Simulation summary

DFT (r2SCAN) gives heavily copper-doped ZnSe (F-43m, 1.4×10²¹ dopant atoms/cm³ on 6.25% of the zinc sites) (periodic dopant array, charge state q = 0, cell fixed to the undoped r2SCAN lattice, local symmetry -43m) (remark: not checked against measurements) a ⟨dNN⟩ around Cu of 2.408 Å, a distance of Cu from the ideal lattice position of 0.00 Å and a ⟨dNN⟩ of the replaced atom in the pure host of 2.454 Å.